Simulation summary

HISS predicts that YTi₂N₃ (yttrium titanium nitride) in P3̄m1 has an atomic volume of 10.7 Å^3/atom.